Calculated properties

At the r²SCAN level, an O atom (bonded to 2 Ga and 1 Zn; 2.79 Å from the defect) at an O vacancy holding one H (charge +1; as H on metal; the missing O was bonded to 2 In and 1 Ga; nearest metals Ga at 1.7 Å, In at 2.0 Å, In at 2.4 Å, Ga at 3.3 Å and Zn at 3.8 Å) in InGaZnO4 in a low-density amorphous state at 4.75 g/cm³ (remark: such values missed their lab check; a learned potential made the glass) shows an electric quadrupole coupling constant C_Q of the O-17 nucleus of 5.44 MHz and an EFG asymmetry parameter η of 0.59.
According to PBEsol, the open step along [11-2] on the (111) surface of NiSi2 (fluorite structure, unreconstructed, terrace ending in a whole Si-Ni-Si layer, one layer high, from the vicinal (021) surface with terraces 3.8 Å wide, third lowest-energy edge termination in PBEsol at midway chemical potentials, whose least coordinated atom is Si with 4 neighbours, stoichiometric) has an E_step(unrelaxed) − E_step(relaxed) per step period of 369 meV, a number of missing neighbors within 2.80 Å per step period, in excess of those of the terraces of 6, a period along the step edge of 6.60 Å and a step height of 3.11 Å.
According to optB88-vdW//rev-vdW-DF2, N2H4* + Cl* → NH2NH* + HCl* on Rh(111) (6.0 Cl/nm² precoverage) (1.01 nm² cell) (remark: not checked against measurements) has an energy change of the surface reaction, each species adsorbed on its own of 0.88 eV.
According to r2SCAN on r2SCAN+rVV10 geometries, a slab model of the orthorhombic Pca21 HfO2 (100) surface (free-standing, 8 cation layers) (polar axis c, bare) (remark: not checked against measurements) has a surface energy σ (mean of both faces) of 1.71 J m-2, a total energy relative to the bulk m-phase (P21/c) of 398.5 meV per cation, a relative energy of the parent bulk polymorph, referenced to bulk monoclinic P21/c of 61.7 meV per cation and a magnitude of the vacuum-level step across the film of 0.00 eV.
According to scalar-relativistic Hartree-Fock, an isolated pair of neutral Li atoms (lowest electronic state found, classical scattering by the repulsive part of the potential, by centre-of-mass energy) (remark: not checked against measurements) has a σ_m at 100 eV of 0.615 Å², a σ_m at 300 eV of 0.215 Å² and a σ_m at 1000 eV of 0.0493 Å².
At the r²SCAN level, an ordered alloy with Ga substituting for 1 of 2 Al atoms in AlN (P6_3mc) (wurtzite structure, neutral AlGaN2 cell of symmetry P3m1, Ga fills whole (0001) planes, in shear on (10-10) along [-12-10], other stresses relaxed) shows a volumetric strain at a shear strain of 1.4% of 0.0 %, a volumetric strain at a shear strain of 3.5% of 0.0 %, a volumetric strain at a shear strain of 7% of -0.1 %, a volumetric strain at a shear strain of 10.5% of -0.3 %, a volumetric strain at a shear strain of 14% of -0.6 % and a volumetric strain at a shear strain of 17.5% of -1.0 %.
According to rev-vdW-DF2, the band of the bend of NH bonded to three Ga (the higher in wavenumber of 2 such; 10 modes per cell) on GaN(10-10) passivated with one OH group on every outermost Ga and one H atom on every outermost N (1.0 nm² cell) has an intensity-weighted band center in the harmonic approximation of 966 cm⁻¹.
At the HSE06 level, a vacancy–vacancy defect pair (V_O–V_O) in cubic Y2O3 (Ia-3) (charge +1, spin 1/2, about C2 symmetry, nucleus: Y with 5 O at 2.21 to 2.29 Å, 4.15 Å from the atom with the most spin, mean of 2 alike) (remark: hardly checked against measurements for such a metal; the orbital term is left out, and may be large; the isotropic part lacks core polarization) shows a ⁸⁹Y hyperfine A-tensor eigenvalue of smallest magnitude of -15.0 MHz, a ⁸⁹Y HFC principal value (middle in magnitude) of -15.2 MHz and a ⁸⁹Y HFC principal value (largest in magnitude) of -24.0 MHz.
At the r²SCAN level, substitutional S on the Cu sublattice at the (211) twin boundary in θ-CuAl2 (substituting on the most compressed Cu site, one solute atom per 0.74 nm²) (remark: not checked against measurements) shows an energy of the segregated solute minus that of the solute on a substitutional site in bulk CuAl2 of 0.12 eV.
According to DD-PBE0 on HSE06 geometries, a substitutional Fe impurity at the Si site (Fe_Si) in 4H-SiC (P6_3mc) (4H polytype, charge 0, spin 2, on the hexagonal site of Si, about Cs symmetry, nucleus: Si with 4 C at 1.87 to 1.89 Å, 3.1 Å from the atom with the most spin, mean of 4 alike) (remark: the isotropic part lacks core polarization) has a ²⁹Si a_iso of -8.29 MHz and a ²⁹Si anisotropic hyperfine parameter b (with A∥ = a + 2b) of -0.85 MHz.
At the PBE0-D3(BJ)//ωB97X-D3(BJ) level, gaseous SiCl(NH2)3 (name: triaminochlorosilane) (remark: not checked against measurements) shows a first vertical ionization energy of 9.21 eV and a first adiabatic ionization energy of 8.72 eV.
At the r2SCAN+rVV10 level, the reaction Ru(tmm)(CO)3 → Ru(tmm)(CO)2* + CO* (Ru(tmm)(CO)3 = tricarbonyl(trimethylenemethane)ruthenium) at a full inhibitor layer of N,N-dimethylaniline (bound by PhNMe2 → C8H10N* + ½ H2; 1.9 per nm²) on bare (0001) face of ruthenium (1.57 nm² cell) (remark: the inhibitors move aside, over an unknown barrier) shows a QTAIM charge of the reacting C atom at the transition state of 0.49 e.
According to r2SCAN+rVV10, the 180° polarization domain wall on (31-40) in wurtzite-structure ZnO (an IDB* with a kink every 3½ cells, whose step moves those kinks, at +2% biaxial strain across the polar axis) (remark: this method missed its lab check) has an excess thickness due to the domain wall of 6 pm.
At the RPBE on r2SCAN geometries level, Al on P's site in MoP (P-6m2) (rich limits set by the pure elements or spontaneous vacancies, ignoring other compounds) (remark: not checked against measurements) shows a solution energy of Al under Mo-rich conditions, relative to bulk Al of 0.30 eV and a solution energy of Al under P-rich conditions, relative to bulk Al of 1.56 eV.
According to ωB97M-V//ωB97X-D3(BJ), the gas-phase dissociative ionization e⁻ + SH(OiPr) → S(OiPr) + H⁺ + 2 e⁻ (remark: not checked against measurements) has a thermochemical threshold at 0 K of 16.67 eV.
According to scalar-relativistic ωB97M-V, an isolated system of one neutral potassium atom and one neutral manganese atom (lowest electronic state found, relative to the separate atoms) (remark: not checked against measurements) has a pair interaction energy at an interatomic distance of 1.8 Å of 4.511 eV, a pair interaction energy at an interatomic distance of 2 Å of 2.790 eV, a pair interaction energy at an interatomic distance of 2.2 Å of 1.833 eV, a pair interaction energy at an interatomic distance of 2.4 Å of 1.255 eV, a pair interaction energy at an interatomic distance of 2.6 Å of 0.908 eV and a pair interaction energy at an interatomic distance of 2.8 Å of 0.545 eV.
At the PBEsol level, interstitial Be diffusion in beta-Si3N4 (path: the lowest for long-range travel along one line, charge +2) (remark: a rival form or path lies close; not checked against measurements) shows an activation volume for migration (positive when the barrier increases with pressure) of -3.6 Å3, a biaxial strain sensitivity of the activation energy for migration, (001) plane, tension positive of 55 meV/%, a smallest signed change in migration barrier per unit tensile strain over all orientations, uniaxial stress along [100] of -27 meV/% and a largest (most positive) strain coefficient of the migration energy among orientations, under uniaxial tension along [100] of 76 meV/%.
At the ωB97M-V//r2SCAN+rVV10 level, the reaction O-Hf(MeCp)2(OMe)* + H2S → O-Hf(MeCp)2(SH)* + MeOH (co-reactant's ligand exchange; following O-H* + Hf(MeCp)2Me(OMe) → O-Hf(MeCp)2(OMe)* + CH4; the grafted Hf is bonded to one O of the surface) on α-cristobalite SiO2(101) surface with a single-silanol density of 4.9 nm⁻² (1.63 nm² cell) (remark: not checked against measurements) shows an adsorption energy of the reactant before it reacts (negative values mean binding) of -0.45 eV, a reaction energy ΔE, separated reactants → separated products of 0.23 eV, a best-site reaction energy including product desorption, from separated reactants to separated products (best of the sites found) of 0.15 eV, a ΔE_rxn from the separated reactants to the adsorbed products, prior to desorption of -0.33 eV and a desorption energy of the volatile product of 0.56 eV.
According to ωB97M-V//ωB97X-D3(BJ), the gas-phase dissociation NMe2Pr⁺ → CH2NMe2⁺ + C2H5 (parent molecule: N,N-dimethylpropylamine) (remark: not checked against measurements) has an energy of dissociation at 0 K of 1.31 eV.
According to ωB97M-V/SMD//B3LYP-D4, the aqueous cleavage of the Mo-O bond of MoO2(OH)-OMoO2OH (a cluster model of MoO3) by H2SO4 (3 further explicit waters, etchant at 1 mol/L, its parts already together, a path on which the metal first binds the new group) (remark: this method missed its lab check; no saddle was found, so a constrained structure stands in for it; includes the metal's uptake of water; the metal may hold too few waters; forms with a further bridge, which can be much lower, were left out) has an electronic energy ΔE of the second TS (rupture of the Mo–O bond) measured from the separated reactants of -27.7 kJ mol⁻¹.
At the DD-RSH-CAM level, a substitutional Sn impurity at the Hf site (Sn_Hf) in zircon-type HfSiO4 shows a (0/2−) charge transition level above the VBM of 6.17 eV and a (0/2−) charge transition level below the CBM of 2.69 eV.
At the ωB97M(2)//PBE0-D3(BJ) level, the gas-phase reaction Ir(MeCp)(C4H6) → Ir(MeCp) + butadiene (C4H6: butadiene) (remark: not checked against measurements) shows a bond dissociation energy at 298 K (as an enthalpy) of 493.7 kJ mol⁻¹.
According to CCSD(T)//ωB97X-D3(BJ), gaseous InMe2(GeH3) (name: (germyl)dimethylindium) (remark: not checked against measurements) has a first vertical ionization energy of 8.83 eV, a first adiabatic ionization energy of 7.93 eV, an EA_vert of 0.14 eV, an adiabatic electron affinity of 0.75 eV and an E(neutral) − E(anion) at the anion's equilibrium geometry of 1.48 eV.
According to r2SCAN+rVV10, a full inhibitor layer of butanethiol (bound by BuSH + OH* → C4H9S* + H2O) on amorphous TiO2 with 4.1×10¹⁴ OH/cm² (1.46 nm² cell, 2.7 molecules per nm²) (remark: this method missed its lab check on layers' densities and losses; one patch of a glass that a learned potential made; the full layer is unfavourable at 200 °C and 100 Pa) has a mean energy of reaction per molecule of 0.05 eV and a reaction energy for re-adsorption of the most weakly bound molecule of 0.18 eV.
At the collision-limit rate theory on ωB97M-V//ωB97X-D3(BJ) level, gas-phase ligand exchange between ZrCl4 and AlH(CH3)2 to form ZrHCl3 and Al(CH3)2Cl (remark: not checked against measurements; no saddle was found, and the real rate may be far lower) shows a log10 of the upper-bound bimolecular rate constant in cm³/(molecule·s) at 100 °C (high-pressure limit) of -11.9, a log10 of the upper-bound bimolecular rate constant in cm³/(molecule·s) at 200 °C (high-pressure limit) of -11.2, a log10 of the upper-bound bimolecular rate constant in cm³/(molecule·s) at 300 °C (high-pressure limit) of -10.7 and a log10 of the upper-bound bimolecular rate constant in cm³/(molecule·s) at 400 °C (high-pressure limit) of -10.4.
According to r2SCAN + Boltzmann transport, one oxygen atom per cell adsorbed on Si-terminated fluorite CoSi2(100) (113 Å² surface cell) (remark: this method missed its lab check on pure metals; the bare face reconstructs in this cell) has a fraction of drift momentum lost in surface scattering, 1 - p (0 if specular) of 0.639, a Δρ·d per surface, thick-film limit of 10.47 μΩ cm nm, a diffuse scattering cross-section per defect, σ_diff of 0.7 Å² and a defect-induced increase in the resistivity-thickness product, scaled to a defect density of 1 nm⁻² of 0.12 μΩ cm nm.
At the RPBE//rev-vdW-DF2 level, the surface reaction CH2CHCH2(ads) + O(ads) → CH2CCH2(ads) + OH(ads) on Ir(211) (remark: not checked against measurements) shows an energy change of the surface reaction, each species adsorbed on its own of 0.51 eV.
At the rev-vdW-DF2//r2SCAN+rVV10 level, the etch step F2(g) → F (on a further Si and a further Si) + F (on a further Si), with the surface's Si-Si parted (the first reaction of F2 near the Si-Ge back bond of (*Ge)SiF3; once the site has reacted with 2 F2; Ge in place of two of the site's Si neighbours) on F-terminated Si(100)-(2×1), one F per dimer atom (1.18 nm² cell) (remark: r2SCAN+rVV10 missed its lab check on barriers; another bond may react more easily; the saddle may be that of another motion) shows an intrinsic activation energy (relative to the adsorbed reactant) of 0.07 eV, an energy of the TS referenced to the separated reactants of -0.03 eV, a reverse activation energy of 5.47 eV and an effective barrier, defined as the largest rise from any state to a later state of 0.07 eV.
At the B3LYP-D4/C-PCM level, Si–Si bond scission by OH⁻ in water for the silicon model cluster Si(OH)2F–SiH3 (3 further explicit waters, etchant at 1 mol/L, associative path) (remark: this method missed its lab check) shows a Gibbs free energy increase at 25 °C between the two points that define the ωB97M-V barrier of 53.8 kJ mol⁻¹.
According to CCSD(T)//ωB97X-D3(BJ), the reaction CBr2I2(g) + e⁻ → CBrI2(g) + Br⁻(g) (remark: not checked against measurements) has a thermochemical threshold at 0 K of -1.08 eV.
According to HSE06, a-HfO2/a-InGaZnO4 interface with a nearby oxygen vacancy (0.8 Å into the amorphous InGaZnO4 from interface 1, total charge +2, reaction: H in the O vacancy + H on a nearby anion → the vacancy + H2) (remark: one path at one site in one model; not checked against measurements) has a forward activation energy of 1.45 eV, a reverse activation energy of 0.45 eV and a total-energy change from initial to final state of 1.00 eV.
According to PBE0-D3(BJ)/SMD//B3LYP-D4 with no outer waters, the aqueous conversion of [Hg(NH3)(H2O)5]²⁺ (distorted octahedral, singlet) to [Hg(NH3)(H2O)]²⁺ (linear, singlet) (balanced by liquid water) (remark: not checked against measurements) has a ΔG⦵ at 25 °C of 4.0 kJ mol⁻¹.